Computed values

rev-vdW-DF2 run on dissociation of adsorbed Al(CH3)3 into adsorbed Al(CH3)2 and CH3 on the Al/Ni-terminated NiAl(110) surface bearing 2.4 acetylacetonate (acac) per nm², 1.64 nm² cell, acac: acetylacetonate (remark: this method puts whole depositions too far uphill) finished: reaction energy at infinite separation of the adsorbed species = -0.63 eV
HSE06 ΔSCF on r2SCAN+rVV10 geometries run on α-cristobalite SiO2(101) with 4.9 Q³ silanols/nm², surface O atom (bonded to H and Si, and to Mo of the adsorbate; donating an H bond to O; 0.3 Å below the adsorbate-free surface's top heavy atom) beside intact adsorbed MoCl5, adsorbate coverage of 0.61 per nm² (remark: its lab check passed, but had no case like this) finished: O 1s core-level binding energy (CLBE, from the surface's pre-adsorption vacuum level, aligned to one measured peak) = 539.24 eV, ΔBE(O 1s) vs. the substrate peak = 1.29 eV
r2SCAN+rVV10 run on hydroxylated monoclinic HfO2(001) (bridging OH density 7.6 nm⁻²), band of the O-H stretch of OH bonded to two Hf (2 modes per cell) at the reacting site after the step O-H* + O-HfCl3* → (O)2HfCl2* + HCl (earlier: HfCl4 binds at O-H and loses Cl as HCl; one surface proton had also moved), 1.1 nm² per periodic cell (remark: the product may have lower forms) finished: mean internuclear distance r of the bonds taking part in the stretch = 0.960 Å, Cartesian interatomic force constant along the bond = 49.7 eV/Å²
r2SCAN meta-GGA run on 4H-SiC, scandium–scandium complex (Sc_{Si}–Sc_{Si}), kk configuration on Si sites, total magnetic moment 0 μ_B for q = 0 and 1 μ_B for q = -1, metastable configuration for q = -1 (remark: the spin is unsure; may be a broken-symmetry spin state; such values missed their lab check) finished: spectral width of the emission at T = 0 K (e⁻ capture, initial q = 0) = 0.32 eV